SevenNet-0 (machine-learned potential) gives RbCoBiCl6 [P312] a formation energy of -1.17 eV/atom.

r2SCAN gives GeSi5 [Pmn21] a formation energy of 0.01 eV/atom.

HSE06 gives Y3RhPd2In2Sn [Amm2] (remark: doubtful: it includes the strain energy of another functional's geometry) a formation energy of -1.02 eV/atom.

SevenNet-0 (machine-learned potential) gives a sheet of InNbO3 [R-3] (1 layer) (remark: doubtful: it includes the strain energy of another functional's geometry) a formation energy of -2.05 eV/atom.

PBEsol predicts that Au₅Ag₂ [C2/c] has a formation energy of -0.03 eV/atom.

PBEsol predicts that Ag₂ZnCl₄ [I4̄] has a formation energy of -0.75 eV/atom.

r2SCAN+rVV10 gives CaSc₂O₄ [Cmcm] (remark: doubtful: it includes the strain energy of another functional's geometry) a formation energy of -3.75 eV/atom.

LDA gives Hf5Co4Pd [P4/mmm] (remark: doubtful: it includes the strain energy of another functional's geometry) a formation energy of -0.43 eV/atom.

BLYP gives Ru₂CoNi₂Al₃ [R3m] (remark: doubtful: it includes the strain energy of another functional's geometry) a formation energy of -0.44 eV/atom.

PET-OMat-S (machine-learned potential) predicts that Zr₆GeBi₂ [P6̄2m] has a formation energy of -0.48 eV/atom.

r2SCAN+D4 predicts that ordered Hg₀.₆Zn₀.₄Te [Imm2] (remark: doubtful: it includes the strain energy of another functional's geometry) has a formation energy of -0.32 eV/atom.

PET-OMat-S (machine-learned potential) predicts that ReFeP [Pnma] has a formation energy of -0.39 eV/atom.

PET-OMat-S (machine-learned potential) gives ordered Hf₀.₅Zr₀.₅TiTe₃ [Pm] a formation energy of -0.79 eV/atom.

MACE-MPA-0 (machine-learned potential) gives a sheet of Cr₂PdTe₆ [P3̄1m] (1 layer) (remark: doubtful: it includes the strain energy of another functional's geometry) a formation energy of -0.21 eV/atom.

PBEsol gives Zr₂Se₃ [R3̄] a formation energy of -1.40 eV/atom.

r2SCAN+D3(BJ) predicts that As4Se3SBr4 [Cm] has a formation energy of -0.39 eV/atom.